Simulation summary

At the optB86b-vdW+U level, EuRu2Si2 (I4/mmm) shows a magnetization M of 1.43 Bohr magnetons per atom.
At the HSE12s level, Fe5Si (P-3m1) shows a magnetization M of 2.35 Bohr magnetons per atom.
At the DFT (PBEsol) level, a (111) thin film of PrSn3 (about 8 Å thick, with In for the outermost Sn) shows a magnetization M of 0.61 Bohr magnetons per atom.
According to DFT (PBEsol), Fe10CoNi (P-1) (remark: doubtful: it relaxed to a cell whose proportions differ from the given one's by over 8%) has a magnetization M of 2.23 Bohr magnetons per atom.
At the HSE06 hybrid DFT level, the (100) surface of HfCo4As2 (P4_2/mnm) (10.4 Å film) shows a magnetization M of 1.03 Bohr magnetons per atom.
At the DFT (PBEsol) level, Ce2In (P6_3/mmc) shows a magnetization M of 0.79 Bohr magnetons per atom.
At the HSE06 hybrid DFT level, W3FeS4 (P-1) shows a magnetization M of 0.50 Bohr magnetons per atom.
At the DFT (PBEsol) level, the (110) surface of uranium antimonide (Pm-3m) (13.0 Å film) shows a magnetization M of 1.45 Bohr magnetons per atom.
According to r2SCAN+rVV10, Fe2Co3Ni4 (C2/m) has a magnetization M of 1.55 Bohr magnetons per atom.
According to DFT (PBEsol), the (11-20) surface of AgCuF6 (R-3) (10.5 Å film) has a magnetization M of 0.02 Bohr magnetons per atom.
At the GAM level, a (001) film of NiPt (about 8 Å thick) shows a magnetization M of 0.63 Bohr magnetons per atom.
At the PBEsol+SOC level, Ce2O2S (P-3m1) shows a magnetization M of 0.38 Bohr magnetons per atom.
According to HSEsol, CaMgRu2O6 (P312) (remark: not the ground state) has a magnetization M of 0.20 Bohr magnetons per atom.
At the r2SCAN+rVV10 level, the (10-10) surface of FeCo3Pd2 (P-3m1) (9.0 Å film) shows a magnetization M of 1.56 Bohr magnetons per atom.
According to DFT-LDA, Zr6MnBi2 (P-62m) has a magnetization M of 0.07 Bohr magnetons per atom.
According to HSE06 hybrid DFT, CoNi5Cu4 (P4/mmm) has a magnetization M of 0.53 Bohr magnetons per atom.
At the HSE06 hybrid DFT level, the (001) surface of Ni8Al (I4/mmm) (3.5 Å film) (remark: doubtful: the cells may be in different spin or electronic states, so their differences needn't come from the stated change) shows a magnetization M of 0.80 Bohr magnetons per atom.
According to r2SCAN+rVV10, a nanosheet of beta-H2CoO2 (1 layer) has a magnetization M of 0.60 Bohr magnetons per atom.
According to DFT (PBEsol), the (11-20) surface of CoAu2AgIn (P3m1) (6.5 Å film) has a magnetization M of 0.31 Bohr magnetons per atom.
According to r2SCAN+rVV10, the (11-20) surface of CoCu2Al4 (R-3m) (5.5 Å film) has a magnetization M of 0.19 Bohr magnetons per atom.
At the HSE06 hybrid DFT level, CrPt5 (P4/mmm) (remark: doubtful: the cells may differ in a second way, such as a distortion that only some of them made, so their differences needn't come from the stated change) shows a magnetization M of 0.32 Bohr magnetons per atom.
At the r2SCAN+rVV10 level, the (001) surface of ScVO3 (Pnma) (10.0 Å film) shows a magnetization M of 0.40 Bohr magnetons per atom.
At the AM05 level, the (101) surface of Hf3Mn2Pd (P4/mmm) (9.0 Å film) shows a magnetization M of 0.41 Bohr magnetons per atom.
At the HSE06+D3(BJ) level, WMoVSe6 (Cm) shows a magnetization M of 0.11 Bohr magnetons per atom.